Within transition-state theory on optB88-vdW//r2SCAN+rVV10 (no better than guessing on published processes), the initial uptake of RuO4 after the inhibitor butanal (100 Pa; a layer with a one-molecule gap in each cell wherever it stays) on bare Ru(0001) vs. methylated amorphous SiO2 standing in for SiOCH, σ(Si-CH3) = 2.8 nm⁻², σ(OH) = 1.4 nm⁻² (precursor at 10 Pa) (remark: r2SCAN+rVV10 missed its lab check on sticking probabilities; first steps on ideal surfaces, not a film's selectivity; one patch of a glass that a learned potential made; the slab may have a lower form; this approach missed its lab check on selectivity; uptake on Ru(0001) may be too high; uptake on SiOCH may be too low) is found to have a log10 of the uptake rate on Ru(0001) over that on SiOCH (150 °C) of 12.0, a log10 of the uptake rate on Ru(0001) over that on SiOCH (250 °C) of 10.5 and a log10 of the uptake rate on Ru(0001) over that on SiOCH (350 °C) of 9.5.